compound & symmetry & system & method & remark & result & measured \\
\hline
CsYZnSe3 & Cmcm, no. 63 & nitrogen incorporated on the selenium sublattice (4-fold site), sublattice concentration 1/18 & r2SCAN & - & lattice constant a 4.121 Å; b lattice parameter 16.09 Å; cell parameter along the c axis 10.77 Å; avg. dopant–NN distance (4 neighbors) 2.171 Å; volumetric strain based on volume per atom -2.602 % & - \\
Y5SiSe4 & I4/m, no. 87 & neutral selenium self-interstitial, calculated in a cell of 30 atoms & PBEsol & - & N(E) within ~0.4 eV of EF 0.362 states/eV per atom & - \\
Rb2ZrF6 & P-3m1, no. 164 & oxygen incorporated on the fluorine sublattice, sublattice concentration 1/18 & SevenNet-0 (machine-learned potential) & - & substitution energy E_sub 3.9 eV & - \\
Mg25Sn2Te27 & R3m, no. 160 & dopants on mutually distant sites & HSE06 & - & d_min(Sn–Sn) 7.980 Å & - \\
NaInSi2O6 & C2/c & (001) surface, 10.3 Å film & HISS & - & VBM depth below vacuum 7.4 eV & - \\
Ba2PtPd & P2_1/m, no. 11 & (100) surface plane, t_film = 11.4 Å & WC & doubtful: it includes the strain energy of another functional's geometry & specific surface energy 0.8 J m⁻² & - \\
Ni5Cu & P4/mmm & (101) surface, 7.2 Å film & LDA & - & calculated band gap Eg 0.0 eV & - \\
Ni2Au2In & C2/c & Pb substituting for In, 1 in 6 & PBEsol & - & N(E) within ~0.4 eV of EF 0.680 states/eV per atom & - \\
rhombohedral Zn2GeO4 & - & - & HSE06 & - & calculated band gap Eg 4.1 eV & band gap = 4.68 eV \\
3R-YCuO2 & - & lithium incorporated on the copper sublattice, sublattice concentration 1/13 & vdW-DF3-opt1 & doubtful: it includes the strain energy of another functional's geometry & substitution energy E_sub -2.1 eV & - \\
NbTeI3 & P2/c, no. 13 & isolated sheet, 1 ML & r2SCAN+D3(BJ) & - & electron effective mass 1.04 mₑ & - \\
YScCu2O4 & P-3m1 & (11-20) surface, 5.0 Å film & r2SCAN+rVV10 & - & VBM depth below vacuum 4.0 eV & - \\